DFT results

SnGe3O4 [R3]
functional: SCAN0
remark: doubtful: it includes the strain energy of another functional's geometry
mixing energy relative to SnO and GeO in the P213 structure: -8.870 meV per atom